At the r2SCAN+rVV10 level, Ta2N(0001) [P-31m] grown on BN(0001) [P6_3/mmc] shows a minimum interfacial distance of 2.23 Å and an interface dipole of 1.31 eV. According to r2SCAN+rVV10, LuS(100) [Fm-3m] grown on BaSnO3(100) [Pm-3m] (remark: this method failed a lab check: work of separation) has a work of interfacial separation of 3.26 J/m2. According to r2SCAN+rVV10, TiC(100) [Fm-3m] grown on Y2MoO6(110) [C2/c] (remark: this method failed a lab check: work of separation) has a work of interfacial separation of 0.771 J/m2. According to r2SCAN+rVV10, Pd(111) [Fm-3m] grown on Ga2O3(0001) [R-3c] (remark: this method failed a lab check: work of separation) has a work of interfacial separation of 1.76 J/m2. According to r²SCAN, TaOs4Al3 [Im-3m, No. 229] has a shear elastic modulus of 130 GPa and an elastic modulus of 336 GPa. According to r²SCAN, Co3CuSi8 [P4/mmm, No. 123] has a volume per atom of 13 Å^3/atom. At the r2SCAN+rVV10 level, TiSi2(001) [Fddd] grown on BaSnO3(100) [Pm-3m], fit 3 (remark: this method failed a lab check: work of separation) shows a work of interfacial separation of 2.20 J/m2. At the r²SCAN level, the (102) surface of BeZnGa4SnGeP8 [P-42m, No. 111] (remark: may be polar) shows a surface energy σ of 1.0 J/m2. According to r2SCAN+rVV10 with HSE06 band edges, MoC(10-10) [P-6m2] on AlN(10-10) [P6_3mc], fit 2 (remark: this method failed a lab check: a barrier's change between two metals on one substrate) has an n-type barrier height of 2.71 eV and a p-type barrier height of 2.94 eV. According to r²SCAN, Ba deposited on a-Al2O3 (remark: a learned potential made the glass; this method failed a lab check: effective work function on HfO₂) has an eWF of 3.35 eV. At the r²SCAN level, LaAl12O19 [P6_3/mmc, No. 194] shows an epitaxial strain on SrTiO3(111) (best simple symmetry-preserving lattice match) of 1.2 %. According to r2SCAN+rVV10, KH(100) [Fm-3m] grown on Ba2NF(10-14) [R-3m] has a work of interfacial separation of 0.583 J/m2, a minimum interfacial distance of 2.76 Å and an interface dipole of -0.255 eV. According to r2SCAN+rVV10 with HSE06 band edges, Fm-3m KCl(100) on Pnma BaCeO3(010) has a valence band step from the substrate to the film of -1.41 eV and a conduction band step from the substrate to the film of 1.29 eV. At the r2SCAN+rVV10 with HSE06 band edges level, the SrF2(111) [Fm-3m]/InSe(0001) [P6_3/mmc] interface shows a valence band step from the substrate to the film of -3.86 eV and a conduction band step from the substrate to the film of 4.09 eV. According to r2SCAN with HSE06 band edges, the CdSe(000-1)–RhGe interface (remark: this method failed a lab check: a barrier's change between two contacts on one III–V crystal; this method failed a lab check: a barrier's change between two nitrides or other such compounds on Si or Ge) has an n-type barrier height of 0.347 eV and a p-type barrier height of 1.07 eV. According to r²SCAN, BiScHf2O8 [P2, No. 3] has a calculated minimum direct band gap of 2.18 eV. According to r2SCAN+rVV10 with HSE06 band edges, Pd(111) on a tetragonal zirconia-type ZrO2(001) substrate has an n-type barrier height of 1.79 eV. At the a learned potential, on a structure that the potential relaxed and DFT didn't level, InHfS2 [R-3m, No. 166] shows a V_MLIP (MLIP-relaxed geometry, not DFT-relaxed) of 22.94 Å^3/atom, a ΔEf with both energy and relaxation from an ML potential instead of DFT of -1.275 eV per atom and a ΔE_MLIP vs. competing phases (MLIP-relaxed, not DFT-relaxed) of 73 meV atom⁻¹. According to HSE06 with r2SCAN's spin-orbit shift, a MgPSe3/BiTeCl van der Waals heterostructure has a calculated energy gap of the bottom layer of 1.54 eV and a calculated energy gap of the top layer of 3.04 eV. According to r2SCAN+rVV10, Fm-3m CaF2(111) on Pnnm RuSb2(010) has a work of interfacial separation of 0.264 J/m2, a minimum interfacial distance of 3.21 Å and an interface dipole of -0.0366 eV. At the r2SCAN with HSE06 band edges level, the CdSe(0001)–Gd3Si5 interface (remark: this method failed a lab check: a barrier's change between two contacts on one III–V crystal; this method failed a lab check: a barrier's change between two nitrides or other such compounds on Si or Ge; 4f levels left out) shows an n-type barrier height of 0.641 eV and a p-type barrier height of 0.774 eV. At the r2SCAN+rVV10 level, Ca3VN3(010) [Cmcm] grown on RuGa2(010) [Fddd] shows a work of interfacial separation of 1.38 J/m2, a minimum interfacial distance of 2.04 Å and an interface dipole of -2.92 eV. According to r2SCAN+rVV10, Pmmn Ag3Sn(001) on P42/mnm TiO2(100) has a minimum interfacial distance of 2.17 Å and an interface dipole of -0.981 eV. According to r2SCAN+rVV10, Ba2NF(10-14) [R-3m] grown on BAs(110) [F-43m] has a work of interfacial separation of 0.596 J/m2, a minimum interfacial distance of 3.32 Å and an interface dipole of -2.26 eV.